rev-vdW-DF2 run on adlayer of Me-amd on Al/Cu-terminated η2-CuAl(001) (axes b < c < a), 1.23 nm² cell, Me-amd: N,N'-dimethylacetamidinate (remark: the surface itself rearranges; at best metastable in rev-vdW-DF2; may be far too high, as forms that rebuild the surface were set aside) finished: work function for an areal density of 4.9 adsorbates per nm² = 2.57 eV, Bader net charge per adsorbed species (mean) at 4.9/nm² = -0.88 e
hybrid DFT (HSE06) run on diamond cubic Si in Fd-3m, Au on Si's site next to interstitial C, net spin 1 μB at charge 0 and 0 μB at charge -1 (remark: the spin is unsure; the same atoms are lower as another defect; may be a broken-symmetry spin state; such barriers missed their lab check, and real ones can be far lower) finished: Marcus electron-capture barrier, q = 0 = 0.57 eV
HSE06 on r²SCAN geometries run on amorphous In-Ga-Zn oxide (In:Ga:Zn = 1:4:1), Ga atom (bonded to 5 O; to 4 O without the defect; 3.90 Å from the defect) at an O vacancy holding two H (charge +2; as one H on metal and a hydroxyl; the missing O was bonded to 1 In, 1 Ga and 1 Zn; nearest metals Ga at 2.0 Å, In at 2.2 Å, Zn at 2.2 Å, Ga at 3.2 Å and Ga at 3.8 Å) (remark: such values missed their lab check; a learned potential made the glass) finished: ⁷¹Ga C_Q = -27.1 MHz
DFT (r2SCAN) run on amorphous InGaO_x (In/Ga = 1/1), O atom (bonded to 3 In; to 3 In and 1 Ga without the defect; 2.26 Å from the defect) at an O vacancy with one H 3.2 Å away (charge -1; as H on metal; the missing O was bonded to 3 In and 1 Ga; the metals nearest to the vacant site are Ga at 1.7 Å, In at 1.8 Å, In at 2.5 Å, Ga at 3.6 Å and Ga at 3.7 Å) (remark: not checked against measurements; a learned potential made the glass; metals trap two of the electrons, and in HSE06 such forms are almost never as stable as charge +1; without the cell's charged background, about 0.2 eV higher per unit of positive charge; with the core hole its sign may differ) finished: O 1s binding energy shift in the initial-state approximation, relative to the O mean in the pristine film = -0.58 eV, initial-state oxygen 1s core-electron binding energy minus that of the same atom without the defect = -0.15 eV